Computed values

CoPt7Ge2 (space group Cm, No. 8) / r²SCAN+rVV10 / magnetic moment: 0.24 μ_B/atom
Zn3S2Se (space group P3m1, No. 156), -1.5% isotropic strain within the (0001) plane / PET-OMAD-S+D3(BJ) (machine-learned potential) / strain energy Es: 4.210 meV atom⁻¹ / mean biaxial stress (tension positive): -2.329 GPa
calcite calcium carbonate, +2.25% isotropic strain within the (10-10) plane / DFT-r2SCAN / a-axis lattice constant: 4.972 Å / cell parameter along the c axis: 17.34 Å / mass per unit volume: 2.631 g/cm³ / mean nearest-neighbour (NN) spacing: 1.509 Å / smallest first-neighbour distance of calcium: 2.371 Å / largest Ca–ligand distance in the first coordination shell: 2.397 Å [measured: unstrained CaCO3 (calcite, R-3c): a = 4.988, c = 17.052 Å (298 K, powder XRD), density 2.71 g/cm³ (at STP)]
HgPb2ZnTe4 (space group C2/m, No. 12) / DFT-r2SCAN / volume per atom: 30.4 Å^3/atom